{"compound": "TiMnPt2 intermetallic", "space_group": "P4/mmm, No. 123", "method": "DFT (PBEsol)", "compression modulus [GPa]": 205}
{"compound": "Mg3Y2Lu2Co2 intermetallic", "space_group": "C2/m, No. 12", "system": "C2/m-type order, 75% pairs of dissimilar atoms", "method": "DFT (PBEsol)", "compression modulus [GPa]": 52}
{"compound": "NbAg2 intermetallic", "space_group": "Immm, No. 71", "system": "constrained to the NbPt2 lattice", "method": "DFT (r2SCAN)", "compression modulus [GPa]": 216}
{"compound": "nickel chromium titanium oxide (NiCr2TiO6)", "space_group": "R3, No. 146", "method": "rigid-ion Morse (force field)", "compression modulus [GPa]": 212}
{"compound": "LaPd5Al4 intermetallic", "space_group": "P4/mmm, No. 123", "method": "DFT (r2SCAN)", "compression modulus [GPa]": 139}
{"compound": "HfTiAg intermetallic", "space_group": "I4mm, No. 107", "method": "MACE-MPA-0 (machine-learned potential)", "compression modulus [GPa]": 108}
{"compound": "TiPtGe", "space_group": "P4/nmm", "method": "PET-OMAD-S (machine-learned potential)", "compression modulus [GPa]": 137}
{"compound": "ZnZrPd2 intermetallic", "space_group": "P63/mmc, No. 194", "method": "DFT (r2SCAN)", "compression modulus [GPa]": 153}
{"compound": "GaAlTe3", "space_group": "Cmc21", "method": "MACE-MPA-0+D3(BJ) (machine-learned potential)", "compression modulus [GPa]": 34}
{"compound": "MnNi4", "space_group": "I4/m", "method": "DFT (LDA)", "remark": "doubtful", "compression modulus [GPa]": 238}
{"compound": "C15 HfW2", "space_group": "Fd-3m, No. 227", "method": "PET-OMAD-S (machine-learned potential)", "compression modulus [GPa]": 215}
{"compound": "AgInTeSe", "space_group": "Pc, No. 7", "system": "P1-type order, 50% pairs of dissimilar atoms", "method": "MACE-MPA-0 (machine-learned potential)", "compression modulus [GPa]": 37}
{"compound": "2H-NbSe2", "method": "vdW-DF3-opt2", "remark": "doubtful: a label or description may not fit the structure that was computed", "compression modulus [GPa]": 47, "experiment": "bulk modulus = 41 GPa"}
{"compound": "strontium bismuth niobium oxide (Sr2BiNbO6)", "space_group": "C2/m, No. 12", "method": "DFT (r2SCAN)", "compression modulus [GPa]": 137}
{"compound": "BaSeI", "space_group": "Immm", "method": "PET-MAD-S 1.6 (machine-learned potential)", "compression modulus [GPa]": 18}
{"compound": "RuSn2 intermetallic", "space_group": "P4/mmm, No. 123", "method": "DFT (PBEsol)", "compression modulus [GPa]": 112}
{"compound": "Sr2GeO2S2", "space_group": "C2/m, No. 12", "system": "constrained to the Sr2SnO2S2 lattice", "method": "DFT (PBEsol)", "compression modulus [GPa]": 46}
{"compound": "Ac2SeH4", "space_group": "R-3m, No. 166", "system": "constrained to the Ac2SH4 lattice", "method": "hybrid DFT (HSE06)", "compression modulus [GPa]": 77}
{"compound": "potassium thallium zinc phosphide (KTlZn2P2)", "space_group": "P-3m1, No. 164", "system": "constrained to the RbTlZn2P2 lattice", "method": "DFT (PBEsol)", "compression modulus [GPa]": 39}
{"compound": "vanadium oxide (V2O5)", "space_group": "P-1, No. 2", "method": "rVV10", "compression modulus [GPa]": 66, "experiment": "V2O5 (Pmmn): bulk modulus = 50 GPa"}
{"compound": "CdBe3S3Te", "space_group": "R3m, No. 160", "method": "DFT (PBEsol)", "compression modulus [GPa]": 73}
{"compound": "CaRhInSn intermetallic", "space_group": "Cmc21, No. 36", "system": "at 2 GPa", "method": "DFT (PBEsol)", "compression modulus [GPa]": 88}
{"compound": "titanium niobium molybdenum nitride (TiNbMo2N4)", "space_group": "P-3m1, No. 164", "method": "MACE-MPA-0 (machine-learned potential)", "compression modulus [GPa]": 325}
{"compound": "ordered Mg0.25Zn0.75Se", "space_group": "P-43m, No. 215", "method": "DFT (PBEsol)", "compression modulus [GPa]": 60}
{"compound": "CdFeC2O6", "space_group": "R-3, No. 148", "method": "SevenNet-0 (machine-learned potential)", "compression modulus [GPa]": 87}
{"compound": "hexagonal ZrO", "method": "DFT (PBEsol)", "compression modulus [GPa]": 215}
{"compound": "ordered In0.5Al0.5P0.5Sb0.5", "space_group": "P3m1, No. 156", "method": "AM05", "compression modulus [GPa]": 55}
{"compound": "chalcopyrite CuGaS2", "space_group": "I-42d", "method": "DFT (r2SCAN)", "compression modulus [GPa]": 86, "experiment": "bulk modulus = 96 GPa (chalcopyrite)"}
{"compound": "rubidium gallium bismuth hydride (RbGaBiH)", "space_group": "P3m1, No. 156", "method": "MACE-MPA-0 (machine-learned potential)", "compression modulus [GPa]": 21}
{"compound": "lithium bismuth oxide (Li3BiO4)", "space_group": "I4/mmm, No. 139", "method": "SevenNet-0 (machine-learned potential)", "compression modulus [GPa]": 79}
{"compound": "magnesium cadmium oxide (MgCd2O3)", "space_group": "P3m1, No. 156", "method": "DFT (PBEsol)", "compression modulus [GPa]": 107}
{"compound": "LuCo2In intermetallic", "space_group": "Pmma, No. 51", "method": "PET-OMat-S (machine-learned potential)", "compression modulus [GPa]": 94}